At the r²SCAN ΔSCF level, a random atom in amorphous InGaZnO4 of low density (5.53 g/cm³) (defect-free) (remark: not checked against measurements; a learned potential made the glass) shows a core-level O 1s binding-energy shift (relative to its element's mean in the defect-free film, mean over 64 sites) of 0.01 eV, a core-level O 1s binding-energy shift (relative to its element's mean in the defect-free film, lowest of 64 sites) of -0.79 eV, a core-level O 1s binding-energy shift (relative to its element's mean in the defect-free film, highest of 64 sites) of 0.87 eV, a scatter (1σ) of the core-level O 1s binding-energy shift (over 64 sites) of 0.36 eV, a core-level O 1s binding-energy shift (relative to its element's mean in the defect-free film, mean over the 5 sites where it's bonded to 2 Ga and 1 Zn) of 0.17 eV and a core-level O 1s binding-energy shift (relative to its element's mean in the defect-free film, mean over the 5 sites where it's bonded to 1 Ga and 2 Zn) of -0.21 eV.
At the r²SCAN ΔSCF level, a germanium–fluorine defect pair (Ge_In–F_i) in bixbyite In2O3 [Ia-3] (charge 0, on the In site with 6 O at 2.18 Å, atom: O with 1 Ge at 1.94 Å and 3 In at 2.18 to 2.29 Å, 1.9 Å from the defect) (remark: such values missed their lab check) shows a core-level O 1s binding-energy shift (relative to the perfect crystal) of 0.39 eV, an initial-state part of the O 1s shift (relative to the perfect crystal) of 0.37 eV and a final-state (screening) part of the O 1s shift (relative to the perfect crystal) of 0.02 eV.
According to r²SCAN ΔSCF, an O atom (of a hydroxyl; neighbours Zn at 2.06 Å (which has 5 O), In at 2.12 Å (6 O); H at 0.971 Å; 0.97 Å from the defect) at interstitial H (charge -1; as a hydroxyl; nearest metals In at 2.4 Å, Zn at 2.5 Å, In at 2.6 Å, Zn at 2.6 Å and Ga at 3.5 Å) in non-crystalline In–Ga–Zn oxide with [In]:[Ga]:[Zn] = 1:1:4 (remark: a learned potential made the glass; it may ionize in a larger cell; metals trap two of the electrons, and in HSE06 such forms are almost never as stable as charge +1; without the cell's charged background, about 0.2 eV higher per unit of positive charge) has a core-level O 1s binding-energy shift (relative to its element's mean in the defect-free film) of 0.25 eV.
According to LAK ΔSCF on r²SCAN geometries, a hydroxyl's O at interstitial H (charge +1) in amorphous In-Ga-Zn oxide (In:Ga:Zn = 2:1:3) (remark: a learned potential made the glass; without the cell's charged background, about 0.2 eV higher per unit of positive charge; some sites include a lasting rearrangement of the glass) has a core-level O 1s binding-energy shift (relative to its element's mean in the defect-free film, mean over 8 sites) of 1.48 eV, a core-level O 1s binding-energy shift (relative to its element's mean in the defect-free film, lowest of 8 sites) of 0.99 eV and a core-level O 1s binding-energy shift (relative to its element's mean in the defect-free film, highest of 8 sites) of 2.39 eV.